DFT results

zinc germanium dinitride (ZnGeN2) (Pmc2_1, #26), temperature: 300 by Boltzmann equation in PET-MAD, on a structure that the potential relaxed and DFT didn't => share of the lattice thermal conductivity that is tunnelling between modes at 300 K by the Boltzmann equation in a learned potential 0.16 %, share of the heat-carrying phonons' scattering that is by four-phonon collisions at 300 K by the Boltzmann equation in a learned potential 3.9 %, free path beyond which half of the heat is carried at 300 K by the Boltzmann equation in a learned potential 441.1 nm, lattice thermal conductivity along a at 300 K by the Boltzmann equation in a learned potential 83.28 W/(m K), lattice thermal conductivity along b at 300 K by the Boltzmann equation in a learned potential 66.90 W/(m K), lattice thermal conductivity along c at 300 K by the Boltzmann equation in a learned potential 75.93 W/(m K)
Al9C16Zr10 (P6_3/mmc, #194) by Meep, on r2SCAN => wire-grid transmittance at 248 nm 41 %